{"formula": "shandite (Ni₃Pb₂S₂)", "xc": "r2SCAN", "crystallographic density Dx [g/cm^3]": 8.73, "E_hull (compound itself excluded from the hull) [meV atom⁻¹]": 4, "cohesive energy [eV/atom]": 4.02, "Fermi-level density of states [per eV per atom]": 0.46, "experimental value": "density = 8.867 g/cm³ (β, shandite, X-ray)"}
{"formula": "H₆Na₂Pd", "sg": "#225", "xc": "r2SCAN", "crystallographic density Dx [g/cm^3]": 2.74, "E_hull (compound itself excluded from the hull) [meV atom⁻¹]": 0, "cohesive energy [eV/atom]": 2.50}
{"formula": "As₄Cu₃La₃", "sg": "#166", "xc": "r2SCAN+rVV10", "crystallographic density Dx [g/cm^3]": 6.88, "E_hull (compound itself excluded from the hull) [meV atom⁻¹]": 48, "cohesive energy [eV/atom]": 4.82, "Fermi-level density of states [per eV per atom]": 0.07}
{"formula": "F₅ScSr", "sg": "#15", "xc": "r2SCAN", "crystallographic density Dx [g/cm^3]": 3.16, "E_hull (compound itself excluded from the hull) [meV atom⁻¹]": 47, "cohesive energy [eV/atom]": 5.68}
{"formula": "MgNbSnTi", "sg": "#40", "xc": "r2SCAN", "crystallographic density Dx [g/cm^3]": 6.20, "cohesive energy [eV/atom]": 4.16, "Fermi-level density of states [per eV per atom]": 0.45}
{"formula": "BaAgTeCl", "sg": "P4/nmm", "xc": "r2SCAN+rVV10", "crystallographic density Dx [g/cm^3]": 5.92, "E_hull (compound itself excluded from the hull) [meV atom⁻¹]": 2, "cohesive energy [eV/atom]": 4.01}
{"formula": "O₂Se₄SnZr₂", "sg": "#166", "xc": "r2SCAN+rVV10", "crystallographic density Dx [g/cm^3]": 5.78, "cohesive energy [eV/atom]": 5.44}
{"formula": "Mg₃Ni₄O₈", "sg": "#166", "xc": "PBE+U", "crystallographic density Dx [g/cm^3]": 4.82}
{"formula": "sodium barium orthovanadate", "sg": "#9", "xc": "r2SCAN+rVV10", "crystallographic density Dx [g/cm^3]": 4.03, "cohesive energy [eV/atom]": 5.65}
{"formula": "Cs3PaO4", "sg": "P4/mmm", "xc": "r2SCAN", "crystallographic density Dx [g/cm^3]": 5.78, "E_hull (compound itself excluded from the hull) [meV atom⁻¹]": 12, "cohesive energy [eV/atom]": 5.01}
{"formula": "Cu2ZnAl2", "sg": "P-3m1", "xc": "r2SCAN", "crystallographic density Dx [g/cm^3]": 5.69, "cohesive energy [eV/atom]": 3.49, "Fermi-level density of states [per eV per atom]": 0.16}
{"formula": "CaThI6", "sg": "P-31c", "xc": "r2SCAN+rVV10", "crystallographic density Dx [g/cm^3]": 4.96, "E_hull (compound itself excluded from the hull) [meV atom⁻¹]": 44, "cohesive energy [eV/atom]": 3.68}
{"formula": "InLuPt₂Sc", "sg": "#127", "case": "no spin", "xc": "r2SCAN", "crystallographic density Dx [g/cm^3]": 12.09, "cohesive energy [eV/atom]": 5.58, "Fermi-level density of states [per eV per atom]": 0.552}
{"formula": "MgVO3", "sg": "Cmcm", "xc": "r2SCAN+U", "crystallographic density Dx [g/cm^3]": 2.95, "E_hull (compound itself excluded from the hull) [meV atom⁻¹]": -1}
{"formula": "MnPRh", "sg": "#189", "xc": "PBE", "crystallographic density Dx [g/cm^3]": 7.89, "E_hull (compound itself excluded from the hull) [meV atom⁻¹]": 54, "cohesive energy [eV/atom]": 4.96, "Fermi-level density of states [per eV per atom]": 0.39}
{"formula": "aravaipaite (Pb₃AlF₉·H₂O)", "sg": "#2", "xc": "r2SCAN+rVV10", "crystallographic density Dx [g/cm^3]": 6.89, "E_hull (compound itself excluded from the hull) [meV atom⁻¹]": -8, "cohesive energy [eV/atom]": 4.44}